First-principles data

r2SCAN meta-GGA run on low-density a-InGaZnO4 (ρ = 4.75 g/cm³), O atom (bonded to 1 In, 1 Ga and 1 Zn; 2.70 Å from the defect) at an O vacancy holding one H (charge +1; as H on metal; the missing O was bonded to 1 In, 1 Ga and 1 Zn; nearest metals In at 2.0 Å, Zn at 2.0 Å, Ga at 3.4 Å, In at 3.6 Å and Zn at 4.1 Å) (remark: such values missed their lab check; a learned potential made the glass) finished: C_Q(¹⁷O) = 5.07 MHz, electric-field-gradient (EFG) asymmetry η = 0.06